Simulation summary

Within RPBE on rescaled PBEsol geometries, a foreign Mo atom on the (111) crystal face of Cu [Fm-3m, no. 225] (Mo substituting for a surface-layer Cu atom at the foot of the close-packed B-type step (triangular microfacet) on unreconstructed vicinal (332), terrace width 11.7 Å, one Mo per 7.6 Å of step) (remark: relaxed with another moment than this method's) is found to have an atomic magnetic moment of molybdenum of 0.6 μB. Within transition-state theory on r²SCAN-D4//PBE0-D3(BJ), the gas-phase reaction SiH3Cl + NH3 → SiH3(NH2) + HCl (remark: not checked against measurements; the barrier from the reactants' complex may be much higher) is found to have a log10 of the reaction frequency per molecule (s⁻¹) in 100 Pa of co-reactant at 200 °C of -3.0, a log10 of the reaction frequency per molecule (s⁻¹) in 100 Pa of co-reactant at 300 °C of -2.0 and a log10 of the reaction frequency per molecule (s⁻¹) in 100 Pa of co-reactant at 400 °C of -1.2. Within RPBE on rescaled r²SCAN geometries, a free-standing 0.44 nm diameter [100] nanowire of IrSi [Pnma] (6 atoms per repeat, as Ir3Si3) (remark: partly reconstructed from the ideal cut) is found to have a theoretical bandgap of 0.09 eV. the reaction Ru(tmm)* + O* → Ru* + CH2C(CH2)CH2O* on Ru(0001) (tmm: trimethylenemethane) was studied in optB88-vdW//rev-vdW-DF2 (remark: this method puts whole depositions too far uphill), where its ΔEr (each adsorbed species calculated separately) equals 0.86 eV. one hydrogen atom at an oxygen vacancy site in amorphous InGaZnO4 with a low density of 5.53 g/cm³ (site average, EF at the conduction-band edge, referenced to ½O2 and ½H2) was studied in DFT-HSE06 (remark: a learned potential made the glass; not checked against measurements), where its E^f (q = +1) equals 3.06 eV. Within rev-vdW-DF2, untwisted double-layer MoS2 with staggered AbA BcB stacking order (P = 4 GPa along the layer normal, ABC notation starting at the bottom, uppercase for anion sites) (remark: not checked against measurements) is found to have an electrostatic potential jump from the vacuum below to the vacuum above of -112.1 mV, an interlayer shear mode frequency in the rigid-layer approximation of 34.8 cm-1, a LB mode frequency (rigid-layer approximation) of 58.7 cm-1, a splitting between the two highest valence bands at K of 126 meV and a site-averaged interlayer electrostatic potential difference φ_upper − φ_lower of -108.8 mV. Al replacing Ga (Al_Ga) in beta-Ga2O3 (tetrahedrally coordinated Ga site, neutral charge state, defect density 1×10^20 cm^-3) was studied in r²SCAN + T-matrix and Boltzmann transport (remark: this method missed its lab check; the longest shear waves are probably too slow), where its mean phonon-defect scattering rate at 1 THz (mass perturbation only) equals 0.029 ns⁻¹. tetragonal P42/nmc HfO2 with In and Nb substituting 12.5% and 12.5% of the cations, respectively (zero pressure, one Hf24In4Nb4O64 SQS) was studied in HSE06 on r²SCAN+rVV10 geometries (remark: not checked against measurements; the tetragonal cell is distorted, and is tetragonal only on average), where its highest occupied energy level vs. that of the polar Pca2_1 polymorph, aligned on the anions equals -0.09 eV and its CBM position referenced to the CBM of the polar Pca21 phase, using anion alignment equals 0.11 eV. Within r²SCAN-D4//PBE0-D3(BJ), the gas-phase reaction Al(C2H5)2(hfac) → Al(CF2C(O)CHC(CF3)O)(C2H5) + CH3CH2F (hfac: hexafluoroacetylacetonate) (remark: not checked against measurements) is found to have a heat of reaction, ΔH, at 298 K of 120.0 kJ/mol. The H interstitial (H_i) in β-Si3N4 [P6_3/m, no. 176] (ground-state configuration along the migration path) was studied in DFT-PBEsol (remark: not checked against measurements), where its charge-state -1 relaxation volume, Fermi level pinned to the valence band edge equals 4.3 Å3 and its charge-state -1 relaxation volume, Fermi level pinned to the conduction band edge equals 2.2 Å3. the aqueous conversion of [Ru(OH)4(H2O)2] (octahedral, triplet) to [Ru(OH)4(H2O)] (trigonal bipyramidal, singlet) (balanced by liquid water) was studied in ωB97M-V/SMD//B3LYP-D4 with no outer waters (remark: not checked against measurements), where its standard Gibbs energy change at 25 °C equals -3.7 kJ/mol. Within r²SCAN+rVV10, tetragonal (P42/nmc) ZrO2 with Ba on 3.12% of the cation sites and compensating vacancies on 1.56% of the O sites (clamped to the polar phase's (001) plane at -1% biaxial strain, in its own lowest orientation, one quasi-random Zr31BaO63 cell) is found to have an average volume per cation of 33.69 Å3 and a mean biaxial stress (tension positive) of -3.7 GPa. the gas-phase reaction e + TiOI2 → TiI2 + O⁺ + 2e was studied in CCSD(T)//ωB97X-D3(BJ) (remark: not checked against measurements; a large triples correction), where its thermochemical threshold at 0 K equals 20.29 eV. Within r²SCAN+rVV10 with HSE06 band edges, the Cu interstitial (Cu_i) in GeAsSe [Pnna, no. 52] (at the chemical-potential limit giving the lowest formation energy, Δμ(Cu) = -0.12 eV (elemental reference)) (remark: a lower state may be missing; not checked against measurements) is found to have a defect formation energy at the valence band maximum (q = +1) of -0.57 eV, a defect formation energy at the valence band maximum (q = 0) of 1.35 eV and a formation energy with the Fermi level at midgap of 0.56 eV. Within PBEsol ΔSCF on r²SCAN+rVV10 geometries, a surface Hf atom (bonded to 4 O, and to O of the adsorbate; 0.8 Å below the adsorbate-free surface's top heavy atom) beside reacted MeOH (split into CH3O (on Hf) and H (on O)) on bare monoclinic HfO2(001) (coverage 0.95 per nm²) (remark: its lab check passed, but had no case like this; the surface is metastable, as it has a lower form; other products may be lower; less sure for a transition metal in a compound) is found to have a Hf 4f7/2 CLS relative to the substrate component of -0.30 eV. Within r²SCAN-D4/SMD//B3LYP-D4 with no outer waters and a literature proton hydration energy, the deprotonation of [Al(H3SiO4)(H2O)5]²⁺ in water to give [Al(H3SiO4)(OH)(H2O)4]⁺ and H⁺ (ligand, in any protonation state: silicate) (remark: the same calculation in ωB97M-V/SMD missed its lab check; the method's mean absolute error on like measurements is 4.0 log units) is found to have a dissociation constant (pKa, 25 °C) of 0.9.